With DFT (PBEsol), we obtain for Sc2NiAl (P4/mmm) a V/N of 17.1 A^3/atom.

Calculations on a neutral vacancy on the Mo sublattice in ordered Ta1.5Nb0.5Mo (P4/mmm) (24-atom host supercell) with HSE06 hybrid DFT yield a near-Fermi-level density of states (DOS, window half-width ≈ 0.4 eV) of 0.815 states/eV per atom.

Calculations on LaCrF6 (Fm-3m) with MACE-MPA-0 (machine-learned potential) yield a bulk elastic modulus of 72 GPa.

With TM, we obtain for Cr substituting for Co in TaCo2 (Fd-3m) (1 out of 16) a near-Fermi-level density of states (DOS, window half-width ≈ 0.4 eV) of 1.309 states/eV per atom and a spin polarization near the Fermi level of -8.05 %.

Calculations on Cu substituting for Pd in Cs2PdSb2 (C2/c) (1 out of 6) with r2SCAN meta-GGA yield a unit-cell edge length a of 7.703 Å, a b of 15.18 Å, a c lattice constant of 6.792 Å, an average bond length at the dopant site (4 nearest neighbors) of 2.619 Å and a lattice volume change on a per-atom basis of -0.914 %.

Calculations on Zr2GaSb3 (P-4m2) with DFT (PBEsol) yield a near-Fermi-level density of states (DOS, window half-width ≈ 0.4 eV) of 0.367 states/eV per atom.

With r2SCAN+SOC, we obtain for BaIrGa2 (R-3m) a calculated band gap Eg of 0.00 eV.

With PBEsol+DMFT, we obtain for Fe4CoAl (P4/mmm) a highest long-lived on-site d-electron moment in the paramagnetic (PM) phase of 2.315 μB and a highest instantaneous on-site magnetic moment of the d electrons of 2.629 μB.